Computed values

[RPBE//r2SCAN+rVV10] 4H-SiC(0001) with H on all other sites, reaction H(g) + SiH3* → SiH2* + H2(g) (abstraction by a radical) at a surface Si atom, a neighbouring Si bears H, 0.98 nm² cell (remark: r2SCAN+rVV10 missed its lab check on barriers; no saddle was found): overall barrier height, largest energy difference between any state and a later, higher one, counting desorption = 0.00 eV
[PW6B95-D3(BJ)//ωB97X-D3(BJ)] formation of IrO(CH2CHCH2)(CO)3 and N2 from Ir(CH2CHCH2)(CO)3 and N2O by gas-phase O-atom transfer (remark: the same calculation in ωB97M-V missed its lab check on activation energies; a far lower saddle may exist): singlet TS enthalpy at 298 K with respect to the isolated reactants (step 1 of 2) = 184.1 kJ/mol
[PBE0-D3(BJ) on r2SCAN+rVV10 geometries] WO3 (amorphous), one Ar atom, at one cell's bottleneck, centred 3.4 Å from the nearest atom of the undisturbed glass, closest contact Ar to O 3.40 Å (remark: not checked against measurements; a learned potential made the glass; its cells are open ones, with large voids; one of the path's saddles is unconfirmed, so the barrier may be too low; counted from a lower form of the glass): activation energy for diffusion, from the most stable site to the top of the easiest path through the glass = 0.11 eV
[HISS] GaAs, (V_Ga + H_i) complex, net spin 2 μB at charge 0 and 1 μB at charge -1 (remark: the spin is unsure; this method missed its lab check): (0/−) CTL above the VBM = 0.34 eV, (0/−) CTL below the CBM = 1.38 eV
[DD-RSH-CAM] α-Ga2O3 in R-3c, interstitial Ag (remark: the guest may have taken a host atom's site): shortest Ag–O separation, defect charge +5 = 1.91 Å
[r2SCAN+rVV10] an O vacancy with added 2 H near the interface of amorphous SiO2 on monolayer MoS2, 1.8 Å into the amorphous SiO2 from interface 1 (remark: one site in one model; includes a wider rearrangement of the stack; not checked against measurements): binding energy (positive if bound) relative to 2 free H atoms (Fermi level at the VBM of monolayer MoS2) = 5.95 eV
[DFT-r2SCAN] non-crystalline In-Ga oxide of metal composition In:Ga = 1:2, O atom (bonded to 1 In and 2 Ga; 3.85 Å from the defect) at an O vacancy holding one H (charge -1; as H on metal; the missing O was bonded to 3 Ga; nearest metals Ga at 1.6 Å, In at 2.2 Å, Ga at 2.3 Å, Ga at 2.9 Å and Ga at 3.4 Å) (remark: not checked against measurements; a learned potential made the glass; metals trap two of the electrons, and in HSE06 such forms are almost never as stable as charge +1; without the cell's charged background, about 0.2 eV higher per unit of positive charge; with the core hole its sign may differ): O 1s binding energy shift in the initial-state approximation, relative to the O mean in the pristine film = 0.09 eV, initial-state chemical shift of the O 1s XPS binding energy from the same atom's defect-free value = -0.51 eV
[DFT-HSE06] tetragonal SrTiO3 in I4/mcm, (Al_Ti + H_i) complex, charge +1, spin 1/2, about C1 symmetry, nucleus: Al with 6 O at 1.85 to 2.06 Å and 1 H at 2.06 Å, part of the defect, 1.89 Å from the atom with the most spin (remark: some of the distortion may be the host's own; the isotropic part lacks core polarization): principal ²⁷Al hyperfine coupling of smallest magnitude = -25.3 MHz, intermediate-magnitude principal component of A(²⁷Al) = -25.9 MHz, largest-magnitude principal component of A(²⁷Al) = -27.2 MHz
[r2SCAN+rVV10] hydrogen-passivated silicon (110) surface outside the reaction site, reaction Ge2H6(g) → Ge2H5* + H* (dissociative adsorption) at two top atoms that face each other across a trough (bare Si and bare Si), 1.25 nm² cell: R(Ge-Si) in the transition-state geometry, new bond = 3.43 Å, R(H-Si) in the transition-state geometry, new bond = 1.68 Å, TS bond length of the Ge–H bond that is cleaved = 1.71 Å, lower limit of the transition-state imaginary frequency = 60 cm^-1
[RPBE molecular dynamics] Si0.5Ge0.5(100)-(2×1), with one Cl on each dimer atom, one impact of a neutral 25 eV Kr atom, incident along the normal, on a line that passes 0.53 Å from Cl 2.0 Å above the top and 1.22 Å from Ge at the top, slab at 0 K (remark: not checked against measurements; one trajectory, not a mean): exit energy of the reflected Kr = 1.47 eV, E_out/Ein for reflected Kr = 5.9 %
[DFT-PBEsol] polar orthorhombic (Pca21) ZrO2 with Sn on 6.25% of the cation sites, (111) film at +2% biaxial strain, one quasi-random Zr30Sn2O64 cell (remark: not checked against measurements): ⟨ε^S⟩, static relative permittivity = 28.7, static dielectric constant perpendicular to the film plane at constant strain = 27.3, mean electronic dielectric constant = 5.47, clamped static relative permittivity along a (long axis) = 22.3, ε22(0), electronic plus ionic, at fixed strain = 31.2, low-frequency dielectric constant along [001], the polar axis, at constant strain = 32.5
[RPBE on rescaled r2SCAN geometries] an extra O atom in amorphous ZrB2, in one cell, at the highest saddle of the easiest endless path, with nearby atoms B 1.49, Zr 2.08, Zr 2.11, Zr 2.15 Å away, without zero-point energy (remark: not checked against measurements; a most stable site has a host atom moved to another place, and a lower one may have been missed; for H in metallic glasses such barriers are mostly above the measured ones; a learned potential made the glass): diffusion activation energy = 2.63 eV